First-principles data

HSE06-D3(BJ)//r²SCAN+rVV10 run on H-covered Si(001)-2×1, strained by −1.5% in its plane, neutral Pb atom on Si's site, 2.29 nm² cell (remark: r2SCAN+rVV10 missed its lab check) finished: layer-9-to-top-layer segregation energy, negative values favour segregation = -0.12 eV, layer-9-to-layer-2 segregation energy, negative values favour segregation = -0.20 eV, layer-9-to-layer-3 segregation energy, inter-row position, negative values favour segregation = -0.27 eV, E_seg, 9th → 3rd layer, under a dimer row (negative if favorable) = 0.09 eV, E_seg, 9th → 4th layer, between dimer rows (negative if favorable) = -0.24 eV, energy change on moving the atom from the ninth to the fourth layer, beneath a dimer row = 0.20 eV